compound & symmetry & method & remark & result \\
\hline
MgCoF6 & C2/m & r2SCAN+U & - & maximum magnetic moment on an individual atom 0.87 Bohr magnetons; μ_0M_s 0.00 T \\
Al1 Mn5 & Cmmm, no. 65 & DFT (r2SCAN) & the magnetic order is undecided & maximum magnetic moment on an individual atom 3.68 Bohr magnetons; μ_0M_s 0.28 T; modulus of the electron spin polarization P(E$_{F}$) 11 % \\
As1 Co1 Mo1 & Pnma, no. 62 & DFT (r2SCAN) & - & maximum magnetic moment on an individual atom 0.72 Bohr magnetons; μ_0M_s 0.02 T; modulus of the electron spin polarization P(E$_{F}$) 37 % \\
K6 Mn1 Te4 & P6$_{3}$mc, no. 186 & DFT (r2SCAN) & - & maximum magnetic moment on an individual atom 4.41 Bohr magnetons; μ_0M_s 0.00 T; energy of the lowest non-ferromagnetic order relative to the ferromagnetic state -1 meV per magnetic atom \\
Nb1 Ni5 & F$\bar{4}$3m, no. 216 & DFT (r2SCAN) & the magnetic order is undecided & maximum magnetic moment on an individual atom 0.22 Bohr magnetons; μ_0M_s 0.12 T; modulus of the electron spin polarization P(E$_{F}$) 12 %; energy of the lowest non-ferromagnetic order relative to the ferromagnetic state 0.0 meV per magnetic atom \\
Al3 Fe4 Ge1 & Pmmm, no. 47 & DFT (r2SCAN) & - & maximum magnetic moment on an individual atom 2.50 Bohr magnetons; μ_0M_s 0.00 T; modulus of the electron spin polarization P(E$_{F}$) 0.00 %; energy of the lowest non-ferromagnetic order relative to the ferromagnetic state -84 meV per magnetic atom \\
Fe3 Li5 O10 Ti2 & P1, no. 1 & DFT (r2SCAN) & - & maximum magnetic moment on an individual atom 3.61 Bohr magnetons; μ_0M_s 0.00 T; energy of the lowest non-ferromagnetic order relative to the ferromagnetic state -26 meV per magnetic atom \\
Ca3V2O7 & P21 & r2SCAN+U & the magnetic order is undecided & maximum magnetic moment on an individual atom 0.80 Bohr magnetons; μ_0M_s 0.17 T; energy of the lowest non-ferromagnetic order relative to the ferromagnetic state 0.2 meV per magnetic atom \\
Y3Ni2Si2 & Pbcm & DFT (r2SCAN) & the magnetic order is undecided & maximum magnetic moment on an individual atom 0.09 Bohr magnetons; μ_0M_s 0.06 T; modulus of the electron spin polarization P(E$_{F}$) 2 % \\
K2 Mn2 O9 Si3 & Pc, no. 7 & DFT (r2SCAN) & - & maximum magnetic moment on an individual atom 4.14 Bohr magnetons; μ_0M_s 0.00 T; energy of the lowest non-ferromagnetic order relative to the ferromagnetic state -4 meV per magnetic atom \\
Co1 Nb2 Ni1 V2 & Amm2, no. 38 & DFT (r2SCAN) & - & maximum magnetic moment on an individual atom 1.06 Bohr magnetons; μ_0M_s 0.00 T; modulus of the electron spin polarization P(E$_{F}$) 0.00 % \\
Cr1 Rh3 & Pm$\bar{3}$m, no. 221 & DFT (r2SCAN) & - & maximum magnetic moment on an individual atom 2.85 Bohr magnetons; μ_0M_s 0.00 T; modulus of the electron spin polarization P(E$_{F}$) 0.00 %; energy of the lowest non-ferromagnetic order relative to the ferromagnetic state -41 meV per magnetic atom \\
Be1 Cr1 La3 S7 & P6$_{3}$, no. 173 & DFT (r2SCAN) & - & maximum magnetic moment on an individual atom 2.66 Bohr magnetons; μ_0M_s 0.00 T; energy of the lowest non-ferromagnetic order relative to the ferromagnetic state -60 meV per magnetic atom \\
Co1 Ru3 & P6$_{3}$/mmc, no. 194 & DFT (r2SCAN) & - & maximum magnetic moment on an individual atom 1.34 Bohr magnetons; μ_0M_s 0.00 T; modulus of the electron spin polarization P(E$_{F}$) 0.00 %; energy of the lowest non-ferromagnetic order relative to the ferromagnetic state -36 meV per magnetic atom \\
Ni4 O9 P2 & P2$_{1}$/c, no. 14 & r2SCAN+U & the magnetic order is undecided & maximum magnetic moment on an individual atom 1.72 Bohr magnetons; μ_0M_s 0.30 T; energy of the lowest non-ferromagnetic order relative to the ferromagnetic state -5 meV per magnetic atom \\
Fe9 La1 Si4 & I4/mcm, no. 140 & DFT (r2SCAN) & - & maximum magnetic moment on an individual atom 2.57 Bohr magnetons; μ_0M_s 1.33 T; modulus of the electron spin polarization P(E$_{F}$) 5 %; energy of the lowest non-ferromagnetic order relative to the ferromagnetic state 6 meV per magnetic atom \\